Simulation summary

cubic Nb2RuCu intermetallic (Fm-3m); GGA-PBEsol; calculated band gap E_g: 0.00 eV